Calculated properties

BaCr2P2 (I4/mmm); r²SCAN; bulk modulus: 61 GPa